{"formula": "C9H5O5Re", "sg": "P-1, #2", "xc": "r2SCAN+rVV10", "electron density of states mass [m_e]": 6.1, "effective density of conduction states at 300 K [per cm³]": 3.7e+20, "distance to the next conduction band [eV]": 0.13, "hole mass [m_e]": 28, "hole density of states mass [m_e]": 14, "effective density of valence states at 300 K [per cm³]": 1.2e+21}
{"formula": "Tl2Cd3Cl8", "sg": "C2/m, #12", "xc": "r2SCAN+rVV10", "electron density of states mass [m_e]": 0.56, "effective density of conduction states at 300 K [per cm³]": 1e+19, "distance to the next conduction band [eV]": 0.33, "hole mass [m_e]": 1.8, "hole density of states mass [m_e]": 4.3, "effective density of valence states at 300 K [per cm³]": 2.2e+20}
{"formula": "RbNpN2", "sg": "C2/m, #12", "xc": "DFT (r2SCAN)", "electron density of states mass [m_e]": 1.2, "effective density of conduction states at 300 K [per cm³]": 3.2e+19, "distance to the next conduction band of its spin [eV]": 0.26, "distance to the conduction bottom of the other spin [eV]": 0.26, "hole mass [m_e]": 4.0, "hole density of states mass [m_e]": 3.7}
{"formula": "Cs2CePd3F12", "sg": "R-3m, #166", "xc": "DFT (r2SCAN)", "electron density of states mass [m_e]": 23, "effective density of conduction states at 300 K [per cm³]": 2.8e+21, "distance to the next conduction band [eV]": 0.01, "hole mass [m_e]": 5.2, "hole density of states mass [m_e]": 8.7, "effective density of valence states at 300 K [per cm³]": 6.4e+20}
{"formula": "Cu2CdO4", "sg": "I41/a, #88", "xc": "DFT (r2SCAN)", "electron density of states mass [m_e]": 3.2, "effective density of conduction states at 300 K [per cm³]": 1.5e+20, "distance to the next conduction band [eV]": 0.82, "hole mass [m_e]": 3.5, "hole density of states mass [m_e]": 3.5, "effective density of valence states at 300 K [per cm³]": 1.6e+20}
{"formula": "Ni2Fe3Cr(PO4)6", "sg": "R3", "xc": "r2SCAN+U", "electron density of states mass [m_e]": 11, "effective density of conduction states at 300 K [per cm³]": 8.9e+20, "distance to the next conduction band of its spin [eV]": 0.00, "distance to the conduction bottom of the other spin [eV]": 2.01, "hole mass [m_e]": 4.8, "hole density of states mass [m_e]": 3.5}
{"formula": "K4TiS4", "sg": "P42/nmc, #137", "xc": "r2SCAN+rVV10", "electron density of states mass [m_e]": 6.8, "effective density of conduction states at 300 K [per cm³]": 4.5e+20, "distance to the next conduction band [eV]": 0.00, "hole mass [m_e]": 4.9, "hole density of states mass [m_e]": 4.4, "effective density of valence states at 300 K [per cm³]": 2.3e+20}
{"formula": "C12H20N6O2", "sg": "P-1, #2", "xc": "r2SCAN+rVV10", "electron density of states mass [m_e]": 3.2, "effective density of conduction states at 300 K [per cm³]": 1.4e+20, "distance to the next conduction band [eV]": 0.46, "hole mass [m_e]": 12, "hole density of states mass [m_e]": 11, "effective density of valence states at 300 K [per cm³]": 8.8e+20}